Computed values

HSE06-D3(BJ)//r2SCAN+rVV10 run on α-cristobalite SiO2(101) with 4.9 single silanols per nm², etch step (*O)3SiBr + HF(g) → (*O)3SiF + HBr(g) (HF replacing Br), 1.63 nm² cell finished: calculated thin-slab bandgap (before the etch step, surface states included) = 7.19 eV, slab HOMO energy vs. vacuum before the reaction step = -8.63 eV, E_LUMO − E_vac of the slab before reaction = -1.44 eV, calculated energy gap Eg of the thin slab with its surface states at the transition state = 6.54 eV, calculated electronic band gap of the thin slab model at the end of the step, including surface states, with any evolved gas removed = 7.75 eV, E_HOMO of the reacted slab (E_vac = 0, any gas product removed) = -9.14 eV
HSE06-D3(BJ)//r2SCAN+rVV10 run on Si(110):F (1 F per top Si), etch step (*Si)SiF3 + HF(g) → *SiH + SiF4(g) (HF breaking the last Si-Si back bond; once the site has reacted with 2 F2), 1.25 nm² cell (remark: its k-points omit Γ, so the gap may be too wide) finished: calculated thin-slab bandgap (before the etch step, surface states included) = 2.46 eV, slab HOMO energy vs. vacuum before the reaction step = -7.44 eV, E_LUMO − E_vac of the slab before reaction = -4.97 eV, calculated energy gap Eg of the thin slab with its surface states at the transition state = 2.44 eV